r2SCAN+rVV10 gives a Gd2BiI2(0001) slab (P-3m1) a work function of 3.62 eV.
r2SCAN+rVV10 gives Bi7VSb24S48 (Cm) (remark: the magnetic order is undecided) a largest atomic moment of 1.80 μB, a magnetisation of 0.01 T and a lead of parallel spins over the best other order of 0.0 meV per magnetic atom.
r2SCAN+U predicts that Hf2TiO6 (C2/m) has a density of 8.51 g/cm³ and an energy above competing phases of 97 meV/atom.
derived from the study of a defect (r2SCAN, against HSE06's band edges), and from the study of self-trapping (r2SCAN, with the carrier's self-interaction removed) gives bixbyite In2O3 (Ia-3) a cost of replacing a hole by a proton of -1.46 eV.
r2SCAN+rVV10 predicts that Ba3In2O6 (I4/mmm) has a mean linear thermal expansion at 300 K in the full quasi-harmonic approximation by r2SCAN of 12.7 10⁻⁶/K and a share of the positive part of the expansion at 300 K that modes with a negative Grüneisen parameter cancel, by r2SCAN of 0.00 %.
r2SCAN meta-GGA predicts that Th3Ga2 (P4/mbm) (remark: the magnetic order is undecided) has a largest atomic moment of 0.23 μB, a magnetisation of 0.11 T, a size of the spin polarisation at Fermi level of 5 % and a lead of parallel spins over the best other order of 2 meV per magnetic atom.
r2SCAN meta-GGA gives a KPt4Ga4(310) slab (I422) a work function of 4.01 eV.
r2SCAN+U gives BaNi3V2O8(OH)2 (R-3m) a density of 4.60 g/cm³ and an energy above competing phases of -14 meV/atom.